Simulation summary

When tetragonal Ti2Sn (I4/mmm) is calculated with r2SCAN meta-GGA (remark: without LO-TO splitting), the top zone-centre optical mode is 268 cm^-1.
We ran GGA-PBEsol on orthorhombic TiZrW2N4 (Amm2) (remark: without LO-TO splitting) and found that its top zone-centre optical mode is 652 cm^-1.
When orthorhombic LaHfNi2 (Amm2) is calculated with MACE-MPA-0 (machine-learned potential) (remark: without LO-TO splitting), the top zone-centre optical mode is 166 cm^-1.
When monoclinic Ba4SiGeS4Se4 (Pm) (+1.5% uniaxial strain along [010]) is calculated with r2SCAN meta-GGA (remark: without LO-TO splitting), the top zone-centre optical mode is 515 cm^-1.